DFT results

2H-aluminum nitride, complex formed by an O-on-N substitution and an Y-on-Al substitution (O<sub>N</sub>–Y<sub>Al</sub>), charge +1, atom: N with 3 Al at 1.87 to 1.88 Å and 1 Y at 2.19 Å, 2.2 Å from the defect | PBEsol ΔSCF on r2SCAN geometries (remark: such values missed their lab check) | N 1s core-level binding energy shift from the defect-free crystal: 0.10 eV
hydroxylated monoclinic HfO<sub>2</sub>(-111) surface (2.3 terminal OH/nm², 2.3 bridging OH/nm²), N atom (in C4H13N2OSn; bonded to 2 C and Sn, and to Hf of the surface) of the adsorbed product of the step O-Sn(NMe2)3* + H2O → O-Sn(NMe2)2(OH)* + HNMe2 (earlier: Sn(NMe2)4 binds at O-H and loses NMe2 as HNMe2), surface coverage 0.76 nm⁻² | HSE06 ΔSCF on r2SCAN+rVV10 geometries (remark: not checked against measurements; the product may have lower forms) | N 1s core-electron binding energy shift (ΔCEBE) relative to N attached to 2 C and one Sn in gaseous Sn(N(CH3)2)4: 0.16 eV
wurtzite gallium nitride (space group P6<sub>3</sub>mc), complex formed by a B-on-Ga substitution and a Zn-on-Ga substitution (B<sub>Ga</sub>–Zn<sub>Ga</sub>), charge -1, atom: N with 1 B at 1.59 Å, 2 Ga at 1.96 to 1.97 Å and 1 Zn at 2.08 Å, 1.6 Å from the defect | HSE06 ΔSCF on r2SCAN geometries (remark: such values missed their lab check) | N 1s core-level binding energy shift from the defect-free crystal: -0.66 eV
α-cristobalite SiO<sub>2</sub>(101) with 4.9 Q³ silanols/nm², N atom (in C12H31GaN3; bonded to H, 2 C and Ga; donating an H bond to O) of reacted Ga(NEt2)3 (turned into C12H31GaN3 (with H from the slab, on O)), surface coverage 0.61 nm⁻² | PBEsol ΔSCF on r2SCAN+rVV10 geometries (remark: not checked against measurements; other products may be lower) | core-level N 1s binding-energy shift (relative to N bonded to 2 C and Ga in gaseous Ga(NEt2)3): 2.57 eV
bare β-Si3N4(0001), N atom (in C6H18N3Ti; bonded to 2 C and Ti) of reacted Ti(NMe2)4 (split into C6H18N3Ti (on N and Si) and C2H6N (on Si)), coverage 0.67 per nm² | PBEsol ΔSCF on r2SCAN+rVV10 geometries (remark: not checked against measurements; the surface is metastable, as it has a lower form; other products may be lower) | N 1s core-level shift with respect to N bound to 2 C and Ti in gaseous Ti(NMe2)4: 0.57 eV